Computed values

## metathesis reaction SiCl4 + AlI3 → SiCl3I + AlClI2 in the gas phase
ωB97X-D3(BJ) results
ΔrS(298 K, 1 bar): 24.3 J/(mol K)
reaction zero-point energy change ΔE_ZPE: -0.5 kJ mol⁻¹

## gas-phase protolysis Ir(EtCp)(cod) + CH3OH → Ir(CH3O)(cod) + EtCpH, EtCpH: 1-ethylcyclopentadiene, cod: 1,5-cyclooctadiene
ωB97X-D3(BJ) results
ΔrS(298 K, 1 bar): 37.1 J/(mol K)
reaction zero-point energy change ΔE_ZPE: -3.6 kJ mol⁻¹

## vapor-phase oxidative addition (OA) step Pt(CH3)2 + HCl → PtH(CH3)2Cl
ωB97X-D3(BJ) results
ΔrS(298 K, 1 bar): -132.0 J/(mol K)
reaction zero-point energy change ΔE_ZPE: 12.8 kJ mol⁻¹

## gas-phase conversion of WOCl4 to WO(OOH)Cl3 via protonolysis by H2O2 with release of HCl
ωB97X-D3(BJ) results
ΔrS(298 K, 1 bar): -12.6 J/(mol K)
reaction zero-point energy change ΔE_ZPE: -8.6 kJ mol⁻¹

## gas-phase reaction Zr(N(CH3)2)4 + cyclo[NHSiH2NHSiH2] → Zr(NHSiH2NHSiH2N(CH3)2)(N(CH3)2)3, second reactant: a molecular model of a silazane ring of two Si; surface modeled: silicon nitride
ωB97X-D3(BJ) results
remark: the new group bends back onto the metal, which a surface may not allow; a structure keeps a stray imaginary mode
ΔrS(298 K, 1 bar): -206.3 J/(mol K)
reaction zero-point energy change ΔE_ZPE: 13.3 kJ mol⁻¹

## metathesis reaction AlF3 + BCl3 → AlClF2 + BCl2F in the gas phase
ωB97X-D3(BJ) results
ΔrS(298 K, 1 bar): 19.1 J/(mol K)
reaction zero-point energy change ΔE_ZPE: 1.5 kJ mol⁻¹

## gas-phase reaction HfCp2Cl2 + SiH(OSiH3)3 → Hf(Si(OSiH3)3)CpCl2 + CpH, second reactant: a molecular model of a hydride; surface modeled: silica
ωB97X-D3(BJ) results
ΔrS(298 K, 1 bar): 17.9 J/(mol K)
reaction zero-point energy change ΔE_ZPE: -2.7 kJ mol⁻¹

## the gas-phase reaction MoOCl4 + Si(OH)(CH3)(OSiH3)2 → Mo(OSi(CH3)(OSiH3)2)(OH)Cl4, second reactant: a molecular model of a silanol beside a methyl; surface modeled: a low-k organosilicate
ωB97X-D3(BJ) results
ΔrS(298 K, 1 bar): -201.0 J/(mol K)
reaction zero-point energy change ΔE_ZPE: 5.4 kJ mol⁻¹